r²SCAN with HSE06 band edges predicts that interstitial Li in SiC [P63mc] (in the growth that favours it most) has a formation energy with Fermi level at valence band top (charge +1) of -0.13 eV and a formation energy with Fermi level at valence band top (charge 0) of 2.67 eV. r²SCAN with HSE06 band edges gives Hf replacing Ga in GaN (remark: further charges may be stable) a transition level above valence band (+1/0) of 3.17 eV and a transition level below conduction band (+1/0) of 0.03 eV.